Computed values

According to r2SCAN+rVV10, triclinic AgCd3(H2PO3)8·4H2O (P1, #1) (remark: the magnetic order is undecided) has a net moment of 0.0 μB/atom.

At the r2SCAN+U level, monoclinic dititanium trioxide (C2/c, #15) (remark: the magnetic order is undecided) shows a net moment of 0.0 μB/atom.

According to DFT (r2SCAN), triclinic B2O5SrZn (P-1, #2) has a net moment of 0.0 μB/atom.

According to r2SCAN+U, tetragonal Fe8MnO16Zn3 (P-4m2, #115) has a net moment of 0.0 μB/atom.

At the DFT (r2SCAN) level, triclinic AuF5Mg (P-1, #2) shows a net moment of 0.0 μB/atom.

At the r2SCAN+rVV10 level, cubic Ge4LiMg8 (Pm-3m, #221) shows a net moment of 0.0 μB/atom.

According to r2SCAN+rVV10, TlLaTe4 (P4/nbm) has a net moment of 0.0 μB/atom.

At the r2SCAN+rVV10 level, Mg2HgSe3 (Cmc21) shows a net moment of 0.0 μB/atom.

According to DFT (r2SCAN), cubic GaPdV6 (Pm-3, #200) has a net moment of 0.0 μB/atom.

According to DFT (r2SCAN), monoclinic N4Y5Zr (C2/m, #12) has a net moment of 0.0 μB/atom.

According to DFT (r2SCAN), cubic MgO6Pb2Te (Fm-3m, #225) has a net moment of 0.0 μB/atom.

According to DFT (r2SCAN), SrPd3Zn2 (P6/mmm) has a net moment of 0.0 μB/atom.

According to DFT (r2SCAN), Hf4C3 (R-3m) has a net moment of 0.0 μB/atom.

At the r2SCAN+rVV10 level, Zr5Pb3 (P63/mcm) shows a net moment of 0.0 μB/atom.

At the DFT (r2SCAN) level, rhombohedral Ho5S4Te (R-3m, #166) (remark: 4f moments left out) shows a net moment of 0.0 μB/atom.

According to r2SCAN+rVV10, PrBi (Fm-3m) (remark: 4f moments left out) has a net moment of 0.0 μB/atom.

According to DFT (r2SCAN), Cd5ZnO6 (C2/m) has a net moment of 0.0 μB/atom.

According to r2SCAN+rVV10, cubic K2Pb2Te3 (I213, #199) has a net moment of 0.0 μB/atom.

At the DFT (r2SCAN) level, orthorhombic Cd2GeP4 (Pnma, #62) shows a net moment of 0.0 μB/atom.

At the r2SCAN+rVV10 level, rhombohedral AuLi6Sn (R-3m, #166) shows a net moment of 0.0 μB/atom.

According to DFT (r2SCAN), InGaSnO5 (P2/m) has a net moment of 0.0 μB/atom.

According to DFT (r2SCAN), triclinic BGGSe (P1, #1) has a net moment of 0.0 μB/atom.

At the DFT (r2SCAN) level, orthorhombic Mg7Tm (Cmcm, #63) (remark: 4f moments left out) shows a net moment of 0.0 μB/atom.

At the DFT (r2SCAN) level, hexagonal AsFeMn (P-62m, #189) shows a net moment of 0.0 μB/atom.